Calculated properties

PBE+D2 run on δ-Al3Ni2(0001) slab in P-3m1, film 4.9 angstroms in thickness (remark: doubtful) finished: density of states within about 0.2 eV of the Fermi level = 0.398 states/eV per atom
r2SCAN run on monoclinic ordered Zr0.5Ti0.5GeSi(100) slab in C2, film 8.7 angstroms in thickness finished: density of states within about 0.2 eV of the Fermi level = 0.443 states/eV per atom
PBEsol run on palladium, (001) surface slab, thickness ~14 Å, Cu replacing the outermost Pd atoms finished: density of states within about 0.2 eV of the Fermi level = 1.527 states/eV per atom, largest spin moment on one atom = 0.000 μB
LDA run on Ta2NbN3, (10-10) film, about 9 Å thick (on the ordered crystal's own axes) finished: density of states within about 0.2 eV of the Fermi level = 0.520 states/eV per atom
PBE run on orthorhombic PtCu2(010) slab in Immm, film 9.2 angstroms in thickness finished: density of states within about 0.2 eV of the Fermi level = 0.576 states/eV per atom
PBE run on hexagonal TaCu(11-20) slab in P-6m2, film 9.8 angstroms in thickness finished: density of states within about 0.2 eV of the Fermi level = 0.820 states/eV per atom
PBEsol run on FeF2 in P42/mnm, (001) surface, 7.1 Å film (remark: not the ground state) finished: density of states within about 0.2 eV of the Fermi level = 0.392 states/eV per atom, spin polarisation near the Fermi level = -100 %, largest spin moment on one atom = 3.376 μB
PBE run on cuprostibite (dicopper antimonide) finished: density of states within about 0.2 eV of the Fermi level = 0.308 states/eV per atom
PBEsol run on tetragonal AgCuIn4(100) slab in I422, film 6.8 angstroms in thickness (remark: doubtful) finished: density of states within about 0.2 eV of the Fermi level = 0.414 states/eV per atom
LDA run on NiAgIn3 in P3m1, (11-20) surface, 9.3 Å film finished: density of states within about 0.2 eV of the Fermi level = 0.470 states/eV per atom
r2SCAN run on hexagonal HfVN2 in P-6m2 finished: density of states within about 0.2 eV of the Fermi level = 0.439 states/eV per atom, mean Fermi velocity = 3.268 10⁵ m/s
r2SCAN run on monoclinic BaCa5(100) slab in C2/m, film 9.8 angstroms in thickness finished: density of states within about 0.2 eV of the Fermi level = 1.540 states/eV per atom
PBEsol run on β-cobalt(001) slab, film 8.7 angstroms in thickness finished: density of states within about 0.2 eV of the Fermi level = 1.159 states/eV per atom, spin polarisation near the Fermi level = -74.85 %, largest spin moment on one atom = 1.864 μB
PBE run on B20 chromium monosilicide(001) slab, film 6.8 angstroms in thickness (remark: doubtful) finished: density of states within about 0.2 eV of the Fermi level = 0.889 states/eV per atom
PBEsol run on VMnB2 in Amm2 finished: density of states within about 0.2 eV of the Fermi level = 0.694 states/eV per atom, mean Fermi velocity = 2.665 10⁵ m/s, spin polarisation near the Fermi level = 34.66 %, largest spin moment on one atom = 1.363 μB
WC run on tetragonal ordered RuGe0.5Si0.5(110) slab in P4/mmm, film 6.3 angstroms in thickness finished: density of states within about 0.2 eV of the Fermi level = 0.593 states/eV per atom
PBE run on hexagonal LiPt(11-20) slab in P-6m2, film 5.5 angstroms in thickness (remark: doubtful) finished: density of states within about 0.2 eV of the Fermi level = 0.331 states/eV per atom
PBE run on hexagonal LaCu2(11-20) slab in P6/mmm, film 6.4 angstroms in thickness finished: density of states within about 0.2 eV of the Fermi level = 0.915 states/eV per atom
LDA run on hcp gold in P6_3/mmc (remark: doubtful) finished: density of states within about 0.2 eV of the Fermi level = 0.255 states/eV per atom
PBE+D3(BJ) run on WTiMo2Te8 in Pm, sheet, 2 layers finished: density of states within about 0.2 eV of the Fermi level = 0.402 states/eV per atom
PBE run on trigonal In2CO(11-20) slab in P3m1, film 5.5 angstroms in thickness finished: density of states within about 0.2 eV of the Fermi level = 0.352 states/eV per atom
PBEsol run on tetragonal In2AgSn(110) slab in P4/mmm, film 9.4 angstroms in thickness finished: density of states within about 0.2 eV of the Fermi level = 0.569 states/eV per atom
r2SCAN run on orthorhombic TaMo2(100) slab in Fmmm, film 6.3 angstroms in thickness finished: density of states within about 0.2 eV of the Fermi level = 1.230 states/eV per atom
PBEsol run on alpha-tin(111) slab, 15.1 Å layer with hydrogen surface passivation (remark: doubtful) finished: density of states within about 0.2 eV of the Fermi level = 0.026 states/eV per atom